Simulation summary

SrMg2Ir (Cmcm) / r2SCAN meta-GGA / wavelength (dip in reflectance): 480 nm / reflectance (dip in reflectance): 51 %
Sc5Ni4Ga (P4/mmm) / r2SCAN meta-GGA / wavelength (dip in reflectance): 470 nm / reflectance (dip in reflectance): 38 %
Cu4TeSeS2 (I-4) / r2SCAN meta-GGA / wavelength (dip in reflectance): 480 nm / reflectance (dip in reflectance): 8 %
NbNi2Ir (P4/mmm) / r2SCAN meta-GGA / wavelength (dip in reflectance): 480 nm / reflectance (dip in reflectance): 60 %
NiZr2S4 (Fd-3m) / r2SCAN meta-GGA / wavelength (dip in reflectance): 520 nm / reflectance (dip in reflectance): 24 %
LaPd2Zn9 (I41/amd) / r2SCAN meta-GGA / wavelength (dip in reflectance): 410 nm / reflectance (dip in reflectance): 50 %
LaNiPtAl5 (Imm2) / r2SCAN meta-GGA / wavelength (dip in reflectance): 650 nm / reflectance (dip in reflectance): 52 %
ZrRuIrGa (F-43m) / r2SCAN meta-GGA / wavelength (dip in reflectance): 480 nm / reflectance (dip in reflectance): 42 %
La2FeAgN (P4/mmm) / r2SCAN meta-GGA / wavelength (dip in reflectance): 670 nm / reflectance (dip in reflectance): 45 %
ZrSnSe4 (Pmn2_1) / r2SCAN+rVV10 / wavelength (dip in reflectance): 500 nm / reflectance (dip in reflectance): 28 %
Sr5Ge5Si2 (C2/m) / r2SCAN meta-GGA / wavelength (dip in reflectance): 560 nm / reflectance (dip in reflectance): 38 %
HfPtZn (P-62m) / r2SCAN meta-GGA / wavelength (dip in reflectance): 720 nm / reflectance (dip in reflectance): 43 %
Nb2PdCu (P4/mmm) / r2SCAN meta-GGA / wavelength (dip in reflectance): 400 nm / reflectance (dip in reflectance): 47 %
HfZr (Pmma) / r2SCAN meta-GGA / wavelength (dip in reflectance): 690 nm / reflectance (dip in reflectance): 57 %
YTi2Pt2 (I4/mmm) / r2SCAN meta-GGA / wavelength (dip in reflectance): 700 nm / reflectance (dip in reflectance): 47 %
Ba2NiAs3 (Fmmm) / r2SCAN+rVV10 / wavelength (dip in reflectance): 740 nm / reflectance (dip in reflectance): 39 %
La6AgAl5 (Cmmm) / r2SCAN meta-GGA / wavelength (dip in reflectance): 560 nm / reflectance (dip in reflectance): 56 %
Hf2ZrBi (P4/mmm) / r2SCAN meta-GGA / wavelength (dip in reflectance): 400 nm / reflectance (dip in reflectance): 46 %
TaNb2VN (P4/mmm) / r2SCAN meta-GGA / wavelength (dip in reflectance): 390 nm / reflectance (dip in reflectance): 48 %
ScAgZn11 (C2/m) / r2SCAN meta-GGA / wavelength (dip in reflectance): 560 nm / reflectance (dip in reflectance): 60 %
NdSb2 (Cmce) / r2SCAN+rVV10 / wavelength (dip in reflectance): 480 nm / reflectance (dip in reflectance): 40 %
CaIr3Sn2 (P6/mmm) / r2SCAN meta-GGA / wavelength (dip in reflectance): 670 nm / reflectance (dip in reflectance): 60 %
Ca3Sc2Bi4 (C2/m) / r2SCAN+rVV10 / wavelength (dip in reflectance): 420 nm / reflectance (dip in reflectance): 40 %
Sc5SeS4 (Immm) / r2SCAN meta-GGA / wavelength (dip in reflectance): 410 nm / reflectance (dip in reflectance): 2 %
LaRuRhP2 (I-4m2) / r2SCAN meta-GGA / wavelength (dip in reflectance): 530 nm / reflectance (dip in reflectance): 44 %
SrPdCuSi2 (I-4m2) / r2SCAN meta-GGA / wavelength (dip in reflectance): 450 nm / reflectance (dip in reflectance): 28 %
TbB6 (Pm-3m) / r2SCAN meta-GGA / wavelength (dip in reflectance): 600 nm / reflectance (dip in reflectance): 4 %
LiCaPt2Si2 (P-3m1) / r2SCAN meta-GGA / wavelength (dip in reflectance): 670 nm / reflectance (dip in reflectance): 65 %
Zr4AuGeC2 (P-6m2) / r2SCAN meta-GGA / wavelength (dip in reflectance): 650 nm / reflectance (dip in reflectance): 41 %
BaSr3Ni (Pm-3m) / r2SCAN meta-GGA / wavelength (dip in reflectance): 610 nm / reflectance (dip in reflectance): 47 %
AgRh2Se4 (Fd-3m) / r2SCAN meta-GGA / wavelength (dip in reflectance): 610 nm / reflectance (dip in reflectance): 39 %
Sc4Ru2CuIn (R-3m) / r2SCAN meta-GGA / wavelength (dip in reflectance): 670 nm / reflectance (dip in reflectance): 40 %